Computed values

Task: estimate the HSE06 hybrid DFT result for a pair made of Si incorporated on the Al sublattice and Ti incorporated on the Al sublattice (SiAl–TiAl) in aluminum nitride (charge 0, spin 1, about C1 symmetry, nucleus: Al with 4 N at 1.84 to 1.90 Å, 3.16 Å from the atom with the most spin).
Answer: ²⁷Al nuclear quadrupole coupling constant (NQCC) -3.64 MHz, EFG asymmetry parameter η 0.59, Voronoi spin population of the atom 0.008 electrons, PAW-sphere s spin population of the atom 0.002 electrons, net p-electron spin within the atom's projector augmented-wave sphere 0.003 electrons and atomic d spin population ρd (PAW sphere) 0.001 electrons

Task: estimate the DD-PBE0 on HSE06 geometries result for a pair made of Hf incorporated on the Al sublattice and Hf incorporated on the Al sublattice (HfAl–HfAl) in alpha-aluminum oxide (space group R-3c) (charge +1, spin 1/2, about D3 symmetry, nucleus: Al with 6 O at 1.83 to 2.00 Å, 3.51 Å from the atom with the most spin, mean of 6 alike).
Answer: ²⁷Al nuclear quadrupole coupling constant (NQCC) -3.54 MHz and Voronoi spin population of the atom 0.001 electrons